Calculations on gaseous ZrFCl3 (name: trichlorofluorozirconium) with ωB97M-V//ωB97X-D3(BJ) yield a first vertical ionization energy of 12.05 eV.
Calculations on wurtzite GaN with Ca on 25% of the cation sites and Ti on 25% of the cation sites (stress-free, one quasi-random Ga24Ca12Ti12N48 cell, single domain) with HSE06 (remark: not checked against measurements) yield a piezoelectric stress constant e33 of 1.40 C/m2, a piezoelectric stress constant e31 of -0.43 C/m2, a piezoelectric stress constant e15 of -0.23 C/m2 and an e31,eff of a substrate-clamped thin film of -1.19 C/m2.
Calculations on slip by 1/3[-1-123] on (11-22) in Zr in P63/mmc with r2SCAN (remark: not checked against measurements) yield a γ_usf, relaxed parallel as well as perpendicular to the slip plane of 764 mJ/m² and a u_max/u_slip on the γ-line, relaxed both normal to the plane and sideways of 0.69.
With r2SCAN with HSE06 band edges, we obtain for the point defect H_{O} in hexagonal lanthana in P-3m1 (1a site with 6 La and 6 O neighbours averaging 2.94 Å, best-case growth for this defect, Δμ_H = -1.09 eV and Δμ_O = -6.12 eV referenced to the elemental phases) (remark: a lower state may be missing; not checked against measurements) a defect formation energy at the valence band maximum (q = +1) of -3.99 eV and a formation energy (E_F = E_g/2) of -1.34 eV.
Calculations on a Ta atom (bonded to 4 N) of gaseous (tert-butylimido)tris(dimethylamido)tantalum (Ta(NtBu)(NMe2)3) (free molecule) with r2SCAN+rVV10 yield a shortest Ta-N bond distance of 1.78 Å and a longest Ta–N bond length of 2.00 Å.
With r2SCAN+rVV10, we obtain for a free-standing (110) film of 7 cation layers cut from polar orthorhombic (Pca21) HfO2 (polar axis c, bare) (remark: not checked against measurements; rough) a triplet energy relative to the singlet of 4.3 eV.
With LAK on r2SCAN geometries, we obtain for an H atom (neighbours Zn at 1.56 Å (which has 3 O); nearest O at 2.62 and 2.67 Å) at interstitial H (charge -1; as H on metal; nearest metals Zn at 1.6 Å, Ga at 2.4 Å, Zn at 2.8 Å, Zn at 2.9 Å and Zn at 3.0 Å) in amorphous indium gallium zinc oxide with an atomic ratio of In:Ga:Zn = 1:3:6 (remark: such values missed their lab check, which had only other elements; a learned potential made the glass; usually not the lowest form at this charge) a quadrupolar coupling C_Q(²H) of 0.074 MHz and an asymmetry η_Q of the quadrupole coupling tensor of 0.02.
Calculations on the electron-induced ion-pair dissociation of gaseous GeF2(NH2) into NH2⁺ and GeF2⁻ with r2SCAN-D4//ωB97X-D3(BJ) (remark: not checked against measurements) yield a 0 K thermochemical threshold energy of 11.66 eV.
With RPBE//rev-vdW-DF2, we obtain for the dissociation of SiBr2Cl* into SiBr2* and Cl* on Si-terminated hexagonal MoSi2(10-11) (remark: not checked against measurements; the surface itself rearranges) a ΔE_rxn (species adsorbed separately) of -0.79 eV.
With LAK on r2SCAN geometries, we obtain for an O atom (bonded to 2 In and 1 Ga; 2.71 Å from the defect) at an O vacancy holding two H (charge +2; as one H on metal and a hydroxyl; the missing O was bonded to 2 In and 1 Ga; nearest metals Ga at 1.7 Å, In at 2.0 Å, In at 2.4 Å, Ga at 3.3 Å and Zn at 3.8 Å) in low-density amorphous InGaZnO4 (4.75 g/cm³) (remark: such values missed their lab check; a learned potential made the glass) a NQCC C_Q for ¹⁷O of 4.70 MHz.
With ωB97M-V//PBE0-D3(BJ), we obtain for the gas-phase reaction Ti(NMe2)3(OtBu) → Ti(NMe2)3(OH) + Me2C=CH2 (remark: not checked against measurements) an enthalpy change of the reaction at 298 K of 75.0 kJ/mol, a ΔG_rxn at 298 K and 1 bar of 19 kJ/mol, a ΔG_rxn at 500 K and 1 bar of -22 kJ/mol and a ΔG_rxn at 700 K and 1 bar of -63 kJ/mol.
With transition-state theory on ωB97M-V//r2SCAN+rVV10, we obtain for the reaction O-H* + Si(nPr)Cl3 → O-Si(nPr)Cl2* + HCl (Si(nPr)Cl3 = trichloro(propyl)silane) on OH-terminated amorphous Al2O3 (7.2 OH nm⁻²) (supercell area 1.11 nm², p_gas = 10 Pa) (remark: r2SCAN+rVV10 missed its lab check on sticking probabilities; includes a surface proton's move; one patch of a glass that a learned potential made; other bonds change too; the slab has a lower form) a k_B T² d ln k/dT for the reaction from the adsorbed state at 250 °C of 0.20 eV and a log10 of the forward rate constant from the adsorbed state (s⁻¹) at 250 °C of 10.6.
With r2SCAN-D4/SMD//B3LYP-D4, we obtain for the aqueous cleavage of the Si-O bond of SiF3-OSi(OH)3 (a cluster model of SiO2) by NH2OH (by its O) (3 further explicit waters, etchant at 1 mol/L, associative path) (remark: this method missed its lab check; a lower path may exist) an effective activation Gibbs energy at 25 °C (maximum rise above the lowest preceding minimum, reactants included) of 40.3 kJ/mol and a log10 of the pseudo-first-order Eyring rate constant per bond in s⁻¹ at 25 °C and 1 mol/L etchant of 5.7.
Calculations on [1-100]-tilt (22-41) symmetric grain boundary in hexagonal close-packed titanium with r2SCAN (remark: not checked against measurements; r2SCAN puts another bulk phase lower; may depend on the cell's size) yield a W_sep referenced to bulk-cut surfaces after relaxation of 3.44 J/m2.
Calculations on the step along [-111] on the (211) surface of Mo in Im-3m (unreconstructed, one layer high, from the vicinal (312) surface with terraces 6.6 Å wide) with r2SCAN+rVV10 on rescaled PBEsol geometries (remark: such dipoles came out smaller than the few measured ones) yield a dipole moment per step-edge period μ_step (positive for a work function decrease) of -0.054 D.
Calculations on the gas-phase reaction YCl2(hmds) → YCl2 + hmds (hmds: bis(trimethylsilyl)amido) with ωB97M-V//PBE0-D3(BJ) (remark: not checked against measurements) yield a bond-breaking enthalpy at 298 K of 505.1 kJ/mol, a ΔG_rxn at 298 K and 1 bar of 440 kJ/mol, a ΔG_rxn at 500 K and 1 bar of 393 kJ/mol and a ΔG_rxn at 700 K and 1 bar of 346 kJ/mol.